Computed values

[r2SCAN with HSE06's shift] a-In₂₇.₆Ga₈.₄Al₄O₆₀ (remark: a learned potential made the glass): n at 633 nm = 2.042